| compound | symmetry | case | method | remark | result |
|---|---|---|---|---|---|
| Co0.25Ga0.75Pt3 | No. 221 | random alloy | r2SCAN | - | mean nearest neighbour distances (Co–Pt) 2.75 Å; mean nearest neighbour distances (Ga–Pt) 2.76 Å |
| tungstenite (WS2) | No. 194 | vanadium incorporated on the tungsten sublattice | HSE06 | - | transition level above valence band (0/-1) 0.23 eV; transition level below conduction band (0/-1) 1.35 eV |
| tetragonal GdNbO4 | - | (001) face, top layer 2 O, then GdNb, from the bulk band edges | HSE06 | - | electron affinity 2.85 eV |
| C10H12Cl2CuN4O2 | No. 2 | N and O on each other's sites, charge: 0 | r2SCAN+rVV10 | - | energy to exchange two nearby atoms 2.78 eV |
| Ba0.762Pb0.238TiO3 | No. 99 | random alloy | HSE06 | - | gaps to the conduction edge at other points (Z) 3.60 eV |
| MgGeO3 ilmenite | - | magnesium vacancy defect (Vac_Mg) | r2SCAN with HSE06 band edges | further charges may be stable | unpaired electrons (charge +2) 0.00; unpaired electrons (charge -1) 1; unpaired electrons (charge -2) 0.00 |
| As1 Ca4 O1 P1 | No. 107 | selenium incorporated on the arsenic sublattice (Se_As), optimal growth conditions for forming the defect | r2SCAN with HSE06 band edges | - | formation energy with Fermi level in mid gap -0.26 eV |
| θ-Al2O3 | - | defect pair of magnesium incorporated on the aluminum sublattice and magnesium incorporated on the aluminum sublattice (Mg_Al–Mg_Al) | r2SCAN | - | transition level above valence band (0/-1) 0.20 eV; transition level above valence band (-1/-2) 0.66 eV |